With PBEsol ΔSCF on r²SCAN+rVV10 geometries, we obtain for an N atom (in C4H14N3Zr; bonded to 2 C and Zr; one of 2 alike) of the adsorbed product of the step N-Zr(NMe2)3* + NH3 → N-Zr(NH2)(NMe2)2* + HNMe2 (earlier: Zr(NMe2)4 binds at N-H and loses NMe2 as HNMe2) on β-Si3N4(0001) (6.0 NH2/nm², 6.0 NH/nm²) (0.67 nm⁻² coverage) (remark: not checked against measurements; the product may have lower forms) a N 1s XPS chemical shift referenced to nitrogen bonded to 2 C and Zr in gaseous tetrakis(dimethylamido)zirconium(IV) of -1.66 eV.

With PBEsol ΔSCF on r²SCAN geometries, we obtain for a pair made of substitutional B on the Si site and an O vacancy defect in sinoite (N2OSi2) (charge +1, atom: N with 1 B at 1.47 Å and 2 Si at 1.74 to 1.75 Å, 1.5 Å from the defect) (remark: such values missed their lab check) a ΔBE(N 1s) vs. defect-free bulk of 0.67 eV.

With r²SCAN ΔSCF on r²SCAN+rVV10 geometries, we obtain for an N atom (in C16H41HfN4; bonded to 2 C and Hf; N-C 1.45 to 1.46 Å, N-Hf 2.03 Å; one of 2 alike) of reacted Hf(NEt2)4 (turned into C16H41HfN4 (with H from the slab, on O)) on low-cristobalite SiO2 (101) facet terminated by single silanols at 4.9/nm² (0.61 nm⁻² coverage) (remark: not checked against measurements; other products may be lower) a core-level N 1s binding-energy shift (relative to N bonded to 2 C and Hf in gaseous Hf(NEt2)4) of -0.13 eV, an initial-state part of the N 1s shift (relative to N bonded to 2 C and Hf in gaseous Hf(NEt2)4) of 0.42 eV and a final-state (screening) part of the N 1s shift (relative to N bonded to 2 C and Hf in gaseous Hf(NEt2)4) of -0.55 eV.

With RPBE ΔSCF on r²SCAN+rVV10 geometries, we obtain for an N atom (in C10H31N5Ta, which has no bond to the surface; bonded to 2 C and Ta; N-C 1.44 to 1.45 Å, N-Ta 2.02 Å) of reacted Ta(NMe2)5 (turned into C10H31N5Ta (with H from the slab, with no bond to the surface)) on H-covered Ru(0001) (θ = 1 ML, fcc sites) (0.99 nm⁻² coverage) (remark: not checked against measurements; other products may be lower; the hole is probably overscreened in this small cell; a charge-transfer final state, so the main line may lie higher) a ΔBE(N 1s) vs. the mean BE of inequivalent N atoms bonded to 2 C and Ta in Ta(NMe2)5(g), after adding the work function Φ of the adsorbate-free surface of 1.39 eV.

With PBEsol ΔSCF on r²SCAN geometries, we obtain for a pair made of substitutional N on the As site and substitutional Si on the Ga site in zinc-blende AsGa (#216) (charge -1, atom: N with 1 Si at 1.72 Å and 2 Ga at 1.96 to 1.97 Å, part of the defect) (remark: such values missed their lab check; one k-point can split like atoms by about 0.3 eV) a N 1s BE shift referenced to the nitrogen-on-arsenic defect with charge 0 of -1.07 eV.

Calculations on a pair made of substitutional As on the N site and substitutional As on the N site in wurtzite GaN (charge +2, atom: N with 4 Ga at 1.91 to 1.98 Å, 3.5 Å from the defect) with HSE06 ΔSCF on r²SCAN geometries (remark: such values missed their lab check) yield a ΔBE(N 1s) vs. defect-free bulk of 0.83 eV.

Calculations on substitutional Zn on the Al site in wurtzite AlN (#186) (charge -1, atom: N with 3 Al at 1.84 to 1.85 Å and 1 Zn at 2.02 Å, 2.0 Å from the defect) with PBEsol ΔSCF on r²SCAN geometries (remark: such values missed their lab check) yield a ΔBE(N 1s) vs. defect-free bulk of -0.99 eV.

With PBEsol ΔSCF on r²SCAN+rVV10 geometries, we obtain for an N atom (bonded to 2 C and Ti, and to Al of the surface; one of 2 alike) of intact adsorbed Ti(NMe2)4 on clean (110)-oriented NiAl surface (1.08 nm⁻² coverage) (remark: not checked against measurements) a N 1s binding energy shift with respect to N bound to 2 C and one Ti in gas-phase TDMAT (work function of the adsorbate-free surface added) of 0.22 eV.

With HSE06 ΔSCF on r²SCAN+rVV10 geometries, we obtain for an N atom (bonded to O and Co, and to Si of the surface) of intact adsorbed Co(CO)3(NO) on bare Si(100), with buckled dimers (p(2×2)) (coverage 0.85 per nm²) (remark: not checked against measurements; less sure, as electrons probably drifted into a level that the hole pulls down) a BE(N 1s) − BE(N 1s of N bonded to O and Co in gaseous Co(CO)3(NO)) of -5.71 eV.

With PBEsol ΔSCF on r²SCAN+rVV10 geometries, we obtain for an N atom (in C10H24MoN3; bonded to C and Mo, and to 2 Mo of the surface; one of 2 alike) of reacted Mo(NtBu)2(NMe2)2 (split into C10H24MoN3 (on Mo) and C2H6N (on Mo)) on bare Mo(110) (coverage 0.65 per nm²) (remark: not checked against measurements; other products may be lower) a core-level N 1s binding-energy shift (relative to N bonded to C and Mo in gaseous Mo(NtBu)2(NMe2)2, after adding the adsorbate-free surface's work function) of 0.30 eV.

Calculations on an N atom (in H6NSi2; bonded to 2 Si, and to Hf of the surface) of reacted trisilylamine (split into SiH3 (on O) and H6NSi2 (on Hf)) on pristine (-111) facet of m-HfO2 (0.76 nm⁻² coverage) with PBEsol ΔSCF on r²SCAN+rVV10 geometries (remark: not checked against measurements; other products may be lower) yield a XPS chemical shift of N 1s vs. N bonded to 3 Si in SiH3(NSi2H6)(g) of -1.93 eV.

With RPBE ΔSCF on r²SCAN+rVV10 geometries, we obtain for an N atom (in C6H18N3Si; bonded to 2 C and Si) of reacted SiH(NMe2)3 (split into C6H18N3Si (on Ir) and H (on Ir)) on bare (111)-oriented iridium surface (0.98 nm⁻² coverage) (remark: not checked against measurements; other products may be lower; the hole is probably overscreened in this small cell) a N 1s core-level shift relative to N bonded to 2 C and Si in gas-phase SiH(NMe2)3, with the work function of the adsorbate-free surface added of 0.17 eV.

Calculations on an N atom (bonded to H and 2 Si, and to Zr of the surface; donating an H bond to O) of intact adsorbed SiMe3(NHSiMe3) on hydroxylated m-ZrO2(-111) at a bridging OH coverage of 4.5 nm⁻² (0.75 nm⁻² coverage) with PBEsol ΔSCF on r²SCAN+rVV10 geometries (remark: not checked against measurements; a bond of the surface opens) yield a core-level N 1s binding-energy shift (relative to N bonded to H and 2 Si in gaseous SiMe3(NHSiMe3)) of -0.40 eV.

Calculations on a N-on-B antisite defect in h-BN (at the measured lattice, charge 0, atom: N with 3 N at 1.48 Å, part of the defect) with r²SCAN ΔSCF (remark: such values missed their lab check) yield a ΔBE(N 1s) vs. defect-free bulk of 3.60 eV, a N 1s BE shift due to initial-state effects, relative to the perfect lattice of 3.87 eV and a core-hole screening component of the nitrogen 1s XPS chemical shift vs. the defect-free crystal of -0.27 eV.

With PBEsol ΔSCF on r²SCAN geometries, we obtain for a pair made of substitutional N on the O site and substitutional W on the In site in bixbyite In2O3 (#206) (charge +2, on the In site with 6 O at 2.13 to 2.23 Å, atom: N with 1 W at 1.80 Å and 3 In at 2.32 to 2.39 Å, part of the defect) (remark: such values missed their lab check) a N 1s BE shift referenced to the nitrogen-on-oxygen defect with charge -1 of 2.12 eV.

Calculations on an N atom (bonded to O, and to 3 Rh of the surface) of intact adsorbed NO on bare (111)-oriented rhodium surface (1.01 nm⁻² coverage) with r²SCAN ΔSCF on r²SCAN+rVV10 geometries (remark: not checked against measurements) yield a shift in N 1s core ionisation energy (binding energy plus adsorbate-free surface work function) relative to nitrogen attached to 3 H in NH3 gas of -0.08 eV, a nitrogen 1s chemical shift (initial-state part, relative to nitrogen bonded to 3 H in NH3 vapour, after adding the work function of the surface without adsorbates) of 5.42 eV and a final-state (FS) term of the N 1s CLS (ref. N bound to 3 H in NH3 gas, adsorbate-free surface WF added) of -5.50 eV.

With PBEsol ΔSCF on r²SCAN geometries, we obtain for a pair made of substitutional C on the Al site and substitutional N on the O site in sapphire (Al2O3) (charge -2, atom: N with 1 C at 1.22 Å and 3 Al at 1.91 to 2.10 Å, part of the defect) (remark: such values missed their lab check) a N 1s BE shift referenced to the nitrogen-on-oxygen defect with charge -1 of 2.61 eV.